First-principles data

PBEsol ΔSCF on r2SCAN+rVV10 geometries gives a surface Co atom (bonded to 9 Co, and to Ga of the adsorbate; level with the adsorbate-free surface's top heavy atom; one of 3 alike) beside reacted GaEt3 (split into C4H10Ga (on Co) and C2H5 (on Co)) on adsorbate-free Co(0001) (adsorption density 1.19 nm⁻²) (remark: its lab check passed, but had no case like this; its calibration, in a metal, may not carry over; other products may be lower; about the mean of a spin-split line) a Co 2p3/2 core-level binding energy relative to E_F (calibrated against one experimental peak) of 778.19 eV.
RPBE ΔSCF on r2SCAN+rVV10 geometries predicts that a surface Co atom (bonded to 7 Si, and to S of the adsorbate; 0.7 Å below the adsorbate-free surface's top heavy atom) beside reacted COS (split into CO (on Co) and S (on Co and Si)) on clean Si-Co-Si trilayer-terminated CoSi2(111) (adsorption density 0.91 nm⁻²) (remark: its lab check passed, but had no case like this; its calibration, in a metal, may not carry over; other products may be lower) has a Co 2p3/2 core-level binding energy relative to E_F (calibrated against one experimental peak) of 778.37 eV.